Calculations on the neutral Pu vacancy (V_Pu) in orthorhombic C₂PuW (Pnma, No. 62) (supercell of 32 atoms) with DFT (LDA) yield an average DOS within approximately ±0.4 eV of the Fermi level of 1.268 states/eV per atom, a spin polarization near the Fermi level of 10.38 %, a total magnetization of the cell of 4.365 Bohr magnetons and a largest atomic spin magnetic moment of 3.966 Bohr magnetons.

Calculations on an Ag atom occupying a Rh lattice site (Ag_Rh) (site 1 of 2) in hexagonal Rh₂Sr (P6₃/mmc, No. 194) (4.17% Ag doping) with HISS yield an average DOS within approximately ±0.4 eV of the Fermi level of 0.519 states/eV per atom.